First-principles data

1. MgZnPt6 in Fm-3m, -2.4% biaxial strain in the (111) plane, other dimensions held: GGA-PBEsol density of states N(E) averaged over approximately EF ± 0.2 eV 0.802 states/eV per atom, strain energy 31.57 meV/atom, half-trace of the in-plane stress tensor (compression negative) -15.41 GPa
2. Ti4O5 in I4/m, +2% biaxial strain in the (001) plane: DFT-LDA density of states N(E) averaged over approximately EF ± 0.2 eV 0.502 states/eV per atom
3. SrNiCuAu in Pm: HSE density of states N(E) averaged over approximately EF ± 0.2 eV 0.277 states/eV per atom
4. Cr₄Mg in I4/m, in the Cr₄Al lattice: OFR2 density of states N(E) averaged over approximately EF ± 0.2 eV 0.797 states/eV per atom